First-principles data

* Al2PAs (space group Pmn21): DFT (r2SCAN) (remark: doubtful) electron band mass 0.32 m_0
* B2NP (space group Pmc2_1, #26): DFT-PBEsol electron band mass 0.37 m_0
* YScInN3 (space group Imm2): DFT (LDA) electron band mass 0.39 m_0
* CsBeP (space group P6_3/mmc, #194): LMBJ electron band mass 0.39 m_0
* LiNaAl2S4 (space group I-4): DFT (r2SCAN) electron band mass 0.52 m_0
* ordered CaGeTe0.5Se1.5 (space group Pm, #6): rev-vdW-DF2 electron band mass 0.21 m_0
* TlSeS (space group P2_1/c, #14): r2SCAN+D3(BJ) electron band mass 0.69 m_0
* Sr2CaMgO4 (space group I-4m2, #119): SG4 electron band mass 0.33 m_0
* cubic perovskite cesium magnesium chloride (space group Pm-3m, #221): rSCAN electron band mass 0.36 m_0
* ordered Mg0.25Hg0.25Zn0.5Te (space group I-42m, #121): DFT (r2SCAN) electron band mass 0.12 m_0
* Cu2HgSnTeSe3 (space group Cm, #8): HISS electron band mass 0.08 m_0
* RbBiTe2 (space group R-3m): DFT-PBEsol electron band mass 0.14 m_0
* ordered Mg0.5Cd0.5Pb2SSe2 (space group Cm, #8): DFT-PBEsol (remark: doubtful: two programs disagree under PBEsol) electron band mass 0.18 m_0
* PbCd3Se2Te2 (space group Cm): rev-vdW-DF2 electron band mass 0.22 m_0
* RbNaMgCl4 (space group I4mm, #107): hybrid DFT (HSE06) electron band mass 0.42 m_0
* ordered Cs0.5K1.5AuBi (space group Pm, #6): DFT (r2SCAN) electron band mass 0.29 m_0
* I8Br3Cl (space group P1, #1): HSE06+D3(BJ) (remark: doubtful) electron band mass 1.34 m_0
* K2SnSeTe (space group P2_1/m, #11): HISS electron band mass 0.33 m_0
* ordered Cd0.25Zn0.75O (space group Pmm2, #25): DFT (r2SCAN) electron band mass 0.13 m_0
* ordered LiMg0.5Hg0.5F3 (space group R3, #146): hybrid DFT (HSE06) electron band mass 0.63 m_0
* LiGa3As2Te2 (space group P-4m2, #115): HISS (remark: doubtful) electron band mass 0.19 m_0
* BaSrH3Br (space group C2/m, #12): DFT (r2SCAN) (remark: doubtful) electron band mass 0.54 m_0
* ordered Al2Ge0.5Sn0.5O5 (space group Amm2, #38): DFT (r2SCAN) electron band mass 0.43 m_0
* ScTaN2O (space group Pmc2_1, #26): DFT (LDA) electron band mass 0.74 m_0